First-principles data

We ran PBEsol ΔSCF on r2SCAN+rVV10 geometries on a surface Ru atom (bonded to 2 H and 9 Ru, and to C of the adsorbate; 0.1 Å above the adsorbate-free surface's top heavy atom) beside intact adsorbed CF2 on H/Ru(0001) (1 ML, fcc hollow) (adsorbate coverage of 0.99 per nm²) (remark: its lab check passed, but had no case like this; at best metastable, as a reacted form is lower; a bond of the surface opens) and found that its Ru 3d5/2 core-level binding energy (CLBE, Fermi-level reference, aligned to one measured peak) is 279.85 eV and its Ru 3d5/2 CLS relative to the substrate component is -0.15 eV.